First-principles data

Within RPBE//r2SCAN+rVV10, H2 adsorbed on TiN(111), with a full layer of O in the places of the next N, and H on one O in three, carrying the product of O-H* + RuCpEt(CO)2 → O-RuEt(CO)2* + CpH (0.93 nm² cell) (remark: not checked against measurements; the precursor's own reaction is doubtful) is found to have a non-dissociative adsorption energy (negative if bound) of 0.03 eV.

The reaction [C6H12BO2]* + MoCl5 → Cl* + [C6H12BO2]MoCl4* at a full inhibitor layer of pinacolborane (bound by HBpin → BC6H12O2* + ½ H2; 2.7 per nm²) on bare W(110) (1.48 nm² cell, gas at 10 Pa) was studied in transition-state theory on optB88-vdW//r2SCAN+rVV10 (remark: not checked against measurements; each molecule is taken to wait as the bound ion; from a constrained structure, not a true saddle; other bonds change too; the adsorbed precursor is ionized, so this holds only at about one per cell; the top may be a constrained point on the way into the layer; the top may be too high; with estimated vibrations), where its common logarithm of the net per-site reaction rate in s⁻¹ at 250 °C, competition from other reactions ignored equals -11.1, its common logarithm of the net per-site reaction rate in s⁻¹ at 400 °C, competition from other reactions ignored equals -6.0 and its common logarithm of the net per-site reaction rate in s⁻¹ at 550 °C, competition from other reactions ignored equals -3.8.

Within HSE06-D3(BJ)//r2SCAN+rVV10, the reaction acetone → C3H5O* + H* (as an enolate) on amorphous HfO2 with 6.7 OH per nm² (1.19 nm² cell) (remark: not checked against measurements; one patch of a glass that a learned potential made) is found to have an energy change from isolated reactants to adsorbed products, surface annealed of -0.64 eV.

The reaction MoO2(acac)2 → MoO(acac)2* + O* (MoO2(acac)2 = bis(acetylacetonato)dioxomolybdenum) on Cu(111) (clean surface) (1.48 nm² cell) was studied in r2SCAN+rVV10, where its Mo–O separation at the saddle point for the bond that breaks equals 2.85 Å and its lower bound on the imaginary frequency of the transition state equals 49 cm⁻¹.